First-principles data

Task: estimate the PBEsol result for substitutional Co on the Fe site (Co(Fe)) in MnFe2Ga3 (No. 65) (1/12 substitution).
Answer: ΔE_sub 0.00 eV

Q: What does HSE06 give for MgZn3S2Se2 (P3m1)?
A: The theoretical largest gap near EF is 2.468 eV and the theoretical HOMO-LUMO energy gap ΔEHL is 2.468 eV.